We ran r²SCAN on an Rh atom dissolved interstitially in amorphous ZrSiO₄ (total cell charge -1, mean over cells of the lowest-energy site) (remark: this method missed its lab check; a learned potential made the glass) and found that its nearest-neighbor distance of Rh is 2.03 Å.
When an Rh atom dissolved interstitially in amorphous Nb₂O₅ (total cell charge +2, mean over cells of the lowest-energy site) is calculated with r²SCAN (remark: this method missed its lab check; a learned potential made the glass), the nearest-neighbor distance of Rh is 2.00 Å.
We ran r²SCAN on an extra Rh atom in amorphous SiOₓ with x = 1.75 (charge +2, mean over cells' lowest sites) (remark: this method missed its lab check; the glass is a bond-switching model) and found that its nearest-neighbor distance of Rh is 2.16 Å.